Simulation summary

rhombohedral CdGaSbSe (011̄8) surface (space group R3m, No. 160), outermost layer CdGaSb, subsurface Se, from the bulk band edges
functional: hybrid DFT (HSE06)
electron affinity: 4.15 eV

hexagonal PrCd₂ (space group P6/mmm, No. 191), neutral cadmium vacancy defect, μ_Cd at the Cd-rich limit
functional: DFT (r2SCAN)
unrelaxed formation energy: 1.54 eV

TiTa5C3 (space group C2/m), (110) surface, ending in Ta over Ta, 2 C, Ta, Ta and Ti
functional: DFT (r2SCAN)
surface energy: 3.21 J/m2

α-Al2O3 (space group R-3c), Ga on Al's site next to Ti on Al's site
functional: hybrid DFT (HSE06)
remark: shallow levels aren't counted
highest stable charge: 1 e
lowest stable charge: -3 e

cubic Ti₈ON₇ (100) surface (space group Fm3̄m, No. 225), outermost layer Ti, subsurface Ti₂N₄
functional: DFT (r2SCAN)
work function: 2.63 eV

Ba0.9Sr0.1MoO4 (space group I41/a), random alloy
functional: hybrid DFT (HSE06)
calculated band gap with spin-orbit coupling: 5.54 eV
calculated gap bowing: 0.13 eV

orthorhombic CaAuGa (100) surface (space group Pnma, No. 62), outermost layer a half-occupied layer of Ca, subsurface Ga
functional: DFT (r2SCAN)
work function: 3.23 eV

monoclinic Pd₅S₂ (201̄) surface (space group C2/c, No. 15), outermost layer S, subsurface Pd
functional: DFT (r2SCAN)
outer atoms move out from slab middle (S): 0.04 Å

SrNi2(PO4)2 (space group P-1), (01-1) surface, ending in O over O and O
functional: r2SCAN+U
filled surface states above valence top: 0.11 eV
empty surface states below conduction bottom: 0.51 eV
tensile surface stress averaged over directions: 0.9 N/m

monoclinic CaAgGe₂O₆ (010) surface (space group C2/c, No. 15), outermost layer 2 O, subsurface Ag
functional: DFT (r2SCAN)
moment within spheres of topmost atoms (Ag): 0.31 μB

trigonal Sr₃Mg₂In (112̄0) surface (space group P3̄m1, No. 164), outermost layer Sr₃Mg₂In, subsurface Sr₃Mg₂In
functional: DFT (r2SCAN)
work function: 2.86 eV

rhombohedral Ag₂ReBr₆ (space group R3̄, No. 148)
functional: r2SCAN+rVV10
layer electron affinity: 4.99 eV
layer thickness between outermost nuclei: 2.99 Å
layer spacing in the crystal: 5.90 Å
shortest contact between layers: 3.73 Å